Simulation summary

At the r²SCAN+U level, CuGdO3 (space group R-3c) shows a net spin moment of 0.00 μ_B/atom. According to r²SCAN, Hf8AgC4S8 (space group P-3m1) has a net spin moment of 0.00 μ_B/atom. At the r²SCAN level, Mg11Zn4CrS16 (space group I4/mmm) (remark: the magnetic order is undecided) shows a net spin moment of 0.12 μ_B/atom. According to r²SCAN+rVV10, Cs3In2AlTe6 (space group I4/mcm) has a net spin moment of 0.00 μ_B/atom. At the r²SCAN level, TaAsO4 (space group Cc) shows a net spin moment of 0.00 μ_B/atom. According to r²SCAN, CuW2O6 (space group R32) has a net spin moment of 0.00 μ_B/atom. At the PBEsol level, Hf5TlB8Bi (space group P3m1) shows a net spin moment of 0.00 μ_B/atom. According to r²SCAN+rVV10, Ca4GdCdTh3Br23 (space group Pm) (remark: the magnetic order is undecided) has a net spin moment of 0.22 μ_B/atom. At the HSEsol level, AlZn2AgTe4 (space group I-42m) shows a net spin moment of 0.00 μ_B/atom. According to r²SCAN, YNa5Sb4Te10 (space group I41/a) has a net spin moment of 0.00 μ_B/atom. At the r²SCAN level, Zn2TiLi (space group Fm-3m) (remark: the magnetic order is undecided) shows a net spin moment of 0.00 μ_B/atom. At the r²SCAN level, Cs4Ni6BC27Te8 (space group Pm) shows a net spin moment of 0.00 μ_B/atom. According to LDA, Nb2TiS6 (space group P-3m1) has a net spin moment of 0.00 μ_B/atom. At the r²SCAN+U level, Cu2Ti6O13 (space group C2/m) shows a net spin moment of 0.00 μ_B/atom. At the r²SCAN level, Cd2Zn3Se3S2 (space group P21) shows a net spin moment of 0.00 μ_B/atom. At the r²SCAN+rVV10 level, Ba2CBi (space group Cc) shows a net spin moment of 0.00 μ_B/atom.